r²SCAN gives a defect pair of magnesium substituting for hafnium and scandium substituting for hafnium (Mg_Hf–Sc_Hf) in HfO2 [Pca2_1] (in its lowest form at each charge) (remark: not checked against measurements) an Ω_rel for q = -1 with E_F at the valence-band maximum of 2.4 Å³, a defect relaxation volume in charge state -1 at E_F = E_CBM of 0.6 Å³, a strain derivative of the defect formation energy, dE_f/dε, for biaxial tension in the (001) plane, q = -1, E_F at the VBM of 49 meV/% and a dE^f/dε under [100] uniaxial tension, charge state -1, E_F = E_V of 88 meV/%.
r²SCAN gives a defect pair of hafnium substituting for silicon and interstitial oxygen (Hf_Si–O_i) in α-quartz SiO2 [P3_221] (in its lowest form at each charge) (remark: not checked against measurements) a defect relaxation volume for q = 0 of 28.3 Å³, a dE_f/dε for biaxial strain in the (001) plane, tension positive, q = 0 of -100 meV/%, a rate of change of the formation energy with uniaxial-stress tensile strain along [100], q = 0, lowest value over orientations of -65 meV/% and a dE_f/dε for uniaxial stress ∥ [100] (ε > 0 in tension, q = 0, max. over orientations) of -11 meV/%.
HSE predicts that a defect pair of lanthanum substituting for zirconium and tungsten substituting for hafnium (La_Zr–W_Hf) in ordered Hf0.5Zr0.5O2 [Pc] (an ordered alloy, in its lowest form at each charge) (remark: not checked against measurements) has an Ω_rel for q = -1 with E_F at the valence-band maximum of 11.3 Å³ and a defect relaxation volume in charge state -1 at E_F = E_CBM of 9.5 Å³.
DD-r2SCAN predicts that a defect pair of arsenic substituting for silicon and boron substituting for carbon (As_Si–B_C) in 4H-SiC (in its lowest form at each charge) (remark: not checked against measurements) has a defect relaxation volume for q = 0 of 6.7 Å³, a dE_f/dε for biaxial strain in the (001) plane, tension positive, q = 0 of -177 meV/%, a rate of change of the formation energy with uniaxial-stress tensile strain along [100], q = 0, lowest value over orientations of -74 meV/% and a dE_f/dε for uniaxial stress ∥ [100] (ε > 0 in tension, q = 0, max. over orientations) of -69 meV/%.
DD-r2SCAN predicts that La on Zr's site next to N on O's site in monoclinic ZrO2 [P21/c] (in its lowest form at each charge) (remark: not checked against measurements) has a defect relaxation volume for q = 0 of 13.4 Å³, a dE_f/dε for biaxial strain in the (001) plane, tension positive, q = 0 of -239 meV/% and a strain derivative of the defect formation energy under uniaxial tension along [100], charge state 0 of -28 meV/%.
DD-r2SCAN gives a defect pair of iron substituting for gallium and magnesium substituting for gallium (Fe_Ga–Mg_Ga) in monoclinic Ga2O3 (in its lowest form at each charge) (remark: not checked against measurements) an Ω_rel for q = +1 with E_F at the valence-band maximum of -0.6 Å³ and a defect relaxation volume in charge state +1 at E_F = E_CBM of 6.6 Å³.
DD-r2SCAN gives Sr on La's site next to Sr on La's site in rhombohedral LaAlO3 [R-3c] (in its lowest form at each charge) (remark: rough, as the host's stress is far from linear; depends on the cell's size; not checked against measurements) a defect relaxation volume for q = 0 of 5.2 Å³, a dE_f/dε for biaxial strain in the (001) plane, tension positive, q = 0 of -47 meV/%, a rate of change of the formation energy with uniaxial-stress tensile strain along [100], q = 0, lowest value over orientations of -34 meV/% and a dE_f/dε for uniaxial stress ∥ [100] (ε > 0 in tension, q = 0, max. over orientations) of 7 meV/%.
DD-r2SCAN predicts that a defect pair of gallium on the arsenic site and nitrogen substituting for arsenic (Ga_As–N_As) in cubic GaAs (in its lowest form at each charge) has an Ω_rel for q = -2 with E_F at the valence-band maximum of -23.2 Å³, a defect relaxation volume in charge state -2 at E_F = E_CBM of -59.5 Å³, a lowest (most negative or least positive) strain derivative of the formation energy among defect orientations, (001) biaxial tension, charge state -2, Fermi level at the valence band maximum of 119 meV/%, a (dE_f/dε_∥)_max over orientations, (001) biaxial strain, tension positive, q = -2, E_F = E_VBM of 133 meV/%, a dE_f/dε for uniaxial stress ∥ [110] (ε > 0 in tension, q = -2, E_F = E_VBM, min. over orientations) of 52 meV/% and an upper limit over orientations of the formation energy vs. tensile strain slope, uniaxial stress along [110], charge -2, Fermi energy at the valence band edge of 71 meV/%.
GGA-PBEsol predicts that a defect pair of scandium substituting for boron and a missing boron atom (Sc_B–v_B) in c-BN (in the lowest form on its migration path) (remark: not checked against measurements) has an Ω_rel for q = -3 with E_F at the valence-band maximum of 15.3 Å³ and a defect relaxation volume in charge state -3 at E_F = E_CBM of 13.9 Å³.
r²SCAN gives Au on Ge's site in rutile GeO2 [P42/mnm] (in its lowest form at each charge) (remark: not checked against measurements) an Ω_rel for q = +1 with E_F at the valence-band maximum of 6.1 Å³, a defect relaxation volume in charge state +1 at E_F = E_CBM of 14.3 Å³, a strain derivative of the defect formation energy, dE_f/dε, for biaxial tension in the (001) plane, q = +1, E_F at the VBM of -69 meV/% and a dE^f/dε under [100] uniaxial tension, charge state +1, E_F = E_V of -18 meV/%.
r²SCAN gives a defect pair of substitutional arsenic and substitutional beryllium (As_C–Be_C) in diamond (C) (in its lowest form at each charge) a defect relaxation volume for q = 0 of 13.1 Å³, a dE_f/dε for biaxial strain in the (001) plane, tension positive, q = 0 of -657 meV/%, a rate of change of the formation energy with uniaxial-stress tensile strain along [110], q = 0, lowest value over orientations of -396 meV/% and a dE_f/dε for uniaxial stress ∥ [110] (ε > 0 in tension, q = 0, max. over orientations) of -252 meV/%.
r²SCAN gives interstitial C next to a vacancy of Li in LiAl [Fd-3m] (in a hole beside the vacant site) (remark: may depend on the cell's size) a defect relaxation volume (256-site supercell) of 5.9 Å³, a minimum interatomic distance between the defect atom and Al of 1.91 Å and a separation between the C defect and the vacancy center of 3.44 Å.
HSE gives a defect pair of lithium substituting for gallium and sulfur substituting for nitrogen (Li_Ga–S_N) in wurtzite GaN (in its lowest form at each charge) (remark: not checked against measurements) an Ω_rel for q = -1 with E_F at the valence-band maximum of 10.8 Å³, a defect relaxation volume in charge state -1 at E_F = E_CBM of 4.7 Å³, a strain derivative of the defect formation energy, dE_f/dε, for biaxial tension in the (001) plane, q = -1, E_F at the VBM of -176 meV/%, a dE_f/dε for uniaxial stress ∥ [100] (ε > 0 in tension, q = -1, E_F = E_VBM, min. over orientations) of -66 meV/% and an upper limit over orientations of the formation energy vs. tensile strain slope, uniaxial stress along [100], charge -1, Fermi energy at the valence band edge of -56 meV/%.
HSE gives a defect pair of lanthanum substituting for zirconium and a missing oxygen atom (La_Zr–v_O) in zircon-type ZrSiO4 (in its lowest form at each charge) (remark: not checked against measurements) an Ω_rel for q = +1 with E_F at the valence-band maximum of 14.0 Å³, a defect relaxation volume in charge state +1 at E_F = E_CBM of 18.4 Å³, a strain derivative of the defect formation energy, dE_f/dε, for biaxial tension in the (001) plane, q = +1, E_F at the VBM of -181 meV/%, a dE_f/dε for uniaxial stress ∥ [100] (ε > 0 in tension, q = +1, E_F = E_VBM, min. over orientations) of -105 meV/% and an upper limit over orientations of the formation energy vs. tensile strain slope, uniaxial stress along [100], charge +1, Fermi energy at the valence band edge of -68 meV/%.
r²SCAN gives a defect pair of carbon substituting for oxygen and nitrogen substituting for oxygen (C_O–N_O) in alpha-Al2O3 [R-3c] (in its lowest form at each charge) (remark: the spin is unsure; not checked against measurements) an Ω_rel for q = +1 with E_F at the valence-band maximum of 7.2 Å³ and a defect relaxation volume in charge state +1 at E_F = E_CBM of 15.1 Å³.
r²SCAN predicts that boron trapped by the silicon vacancy in Pd2Si [P-62m] (the lowest of the inequivalent Si sites, B next to 9 Pd) (remark: rough, from a coarse k-mesh) has a trace of the relaxation volume tensor of -7.4 Å³.
HSE predicts that a defect pair of sulfur substituting for nitrogen and zinc substituting for aluminum (S_N–Zn_Al) in wurtzite AlN [P6_3mc] (in its lowest form at each charge) (remark: not checked against measurements) has an Ω_rel for q = +1 with E_F at the valence-band maximum of 15.3 Å³, a defect relaxation volume in charge state +1 at E_F = E_CBM of 22.3 Å³, a strain derivative of the defect formation energy, dE_f/dε, for biaxial tension in the (001) plane, q = +1, E_F at the VBM of -255 meV/%, a dE_f/dε for uniaxial stress ∥ [100] (ε > 0 in tension, q = +1, E_F = E_VBM, min. over orientations) of -101 meV/% and an upper limit over orientations of the formation energy vs. tensile strain slope, uniaxial stress along [100], charge +1, Fermi energy at the valence band edge of -85 meV/%.
HSE predicts that a defect pair of sulfur substituting for arsenic and a missing gallium atom (S_As–v_Ga) in CuAu-I ordered In0.5Ga0.5As [P-4m2] (an ordered alloy, in its lowest form at each charge) (remark: not checked against measurements) has an Ω_rel for q = -2 with E_F at the valence-band maximum of -15.5 Å³, a defect relaxation volume in charge state -2 at E_F = E_CBM of -48.8 Å³, a strain derivative of the defect formation energy, dE_f/dε, for biaxial tension in the (001) plane, q = -2, E_F at the VBM of 96 meV/%, a min. dE_f/dε over orientations (uniaxial stress ∥ [100], tetragonal cell, tensile ε > 0, q = -2, E_F = E_VBM) of 33 meV/% and a maximum strain derivative of the defect formation energy over orientations, uniaxial tension along [100] of the tetragonal cell, charge state -2, Fermi level at the VBM of 61 meV/%.
HSE predicts that a defect pair of hafnium substituting for yttrium and a missing oxygen atom (Hf_Y–v_O) in cubic Y2O3 [Ia-3] (in its lowest form at each charge) (remark: not checked against measurements) has an Ω_rel for q = -1 with E_F at the valence-band maximum of 0.1 Å³, a defect relaxation volume in charge state -1 at E_F = E_CBM of -4.5 Å³, a lowest (most negative or least positive) strain derivative of the formation energy among defect orientations, (001) biaxial tension, charge state -1, Fermi level at the valence band maximum of -8 meV/%, a (dE_f/dε_∥)_max over orientations, (001) biaxial strain, tension positive, q = -1, E_F = E_VBM of 7 meV/%, a dE_f/dε for uniaxial stress ∥ [110] (ε > 0 in tension, q = -1, E_F = E_VBM, min. over orientations) of -32 meV/% and an upper limit over orientations of the formation energy vs. tensile strain slope, uniaxial stress along [110], charge -1, Fermi energy at the valence band edge of 38 meV/%.
r²SCAN predicts that a defect pair of nitrogen substituting for oxygen and tin substituting for indium (N_O–Sn_In) in c-In2O3 (in its lowest form at each charge) (remark: not checked against measurements) has an Ω_rel for q = +1 with E_F at the valence-band maximum of 0.4 Å³ and a defect relaxation volume in charge state +1 at E_F = E_CBM of 5.8 Å³.
r²SCAN predicts that interstitial S in rutile SnO2 [P42/mnm] (in the lowest form on its migration path) (remark: a rival form or path lies close; not checked against measurements) has an Ω_rel for q = +2 with E_F at the valence-band maximum of 16.9 Å³ and a defect relaxation volume in charge state +2 at E_F = E_CBM of 34.0 Å³.
DD-r2SCAN gives a defect pair of nitrogen substituting for phosphorus and zinc substituting for gallium (N_P–Zn_Ga) in zinc-blende GaP (in its lowest form at each charge) (remark: not checked against measurements) an Ω_rel for q = -1 with E_F at the valence-band maximum of -22.1 Å³, a defect relaxation volume in charge state -1 at E_F = E_CBM of -19.2 Å³, a strain derivative of the defect formation energy, dE_f/dε, for biaxial tension in the (001) plane, q = -1, E_F at the VBM of 143 meV/%, a dE_f/dε for uniaxial stress ∥ [110] (ε > 0 in tension, q = -1, E_F = E_VBM, min. over orientations) of 66 meV/% and an upper limit over orientations of the formation energy vs. tensile strain slope, uniaxial stress along [110], charge -1, Fermi energy at the valence band edge of 74 meV/%.
GGA-PBEsol predicts that a defect pair of sulfur substituting for oxygen and a missing oxygen atom (S_O–v_O) in zircon-type HfSiO4 (in the lowest form on its migration path) (remark: not checked against measurements) has an Ω_rel for q = +2 with E_F at the valence-band maximum of 8.5 Å³ and a defect relaxation volume in charge state +2 at E_F = E_CBM of 15.9 Å³.
HSE gives a defect pair of lithium substituting for magnesium and scandium substituting for magnesium (Li_Mg–Sc_Mg) in MgO [Fm-3m] (in its lowest form at each charge) (remark: not checked against measurements) an Ω_rel for q = +1 with E_F at the valence-band maximum of 4.5 Å³ and a defect relaxation volume in charge state +1 at E_F = E_CBM of 14.8 Å³.